DD-PBE0 gives a single Cl-for-O substitution in amorphous-phase InGaZnO4 (O site originally coordinated by three In (2.06, 2.21, 2.24 Å) and one Zn (2.16 Å)) (remark: a learned potential made the glass; not checked against measurements; one site in one model; the ion has left its site, so it's more like an interstitial near a neutral vacancy; includes a lasting rearrangement of the glass) a transition level below conduction band (+1/-1) of -0.02 eV.